First-principles data

Task: estimate the r2SCAN+rVV10 result for an O dangling bond (backed by three Hf) with added H near the interface of amorphous HfO2 on monolayer MoS2 (2.0 Å into the amorphous HfO2 from interface 1) (remark: one site in one model; the carrier is trapped on other atoms nearby; a lower structure may be missing; not checked against measurements).
Answer: binding energy (positive if bound) relative to interstitial H 5.4 Å into the amorphous HfO2 (Fermi level at the VBM of monolayer MoS2) 0.03 eV